Simulation summary

Calculations on CaPbSn$_2$Te$_4$ (No. 74) (Imma chemical order, 62% hetero-pairs) with PBEsol yield a formation energy of -0.62 eV per atom. With mBEEF, we obtain for Fe$_2$Au$_6$Cu (No. 12) (remark: doubtful: it includes the strain energy of another functional's geometry) a formation energy of -0.03 eV per atom. With r2SCAN, we obtain for RuPd$_2$NiSi$_4$ (No. 6) a formation energy of -0.53 eV per atom. With PBEsol, we obtain for NbVFe$_6$ (No. 187) a formation energy of -0.01 eV per atom. With HSE06, we obtain for YSb$_2$ (No. 129) (remark: doubtful: it includes the strain energy of another functional's geometry) a formation energy of -0.79 eV per atom. With rSCAN, we obtain for Na$_2$PbSnO$_4$ (No. 187) (remark: doubtful: it includes the strain energy of another functional's geometry) a formation energy of -1.44 eV per atom. Calculations on K2HfRuO6 (Fm-3m) with MACE-MPA-0 (machine-learned potential) yield a formation energy of -2.09 eV per atom. Calculations on InBAs$_2$ (No. 160) with PBEsol yield a formation energy of 0.25 eV per atom.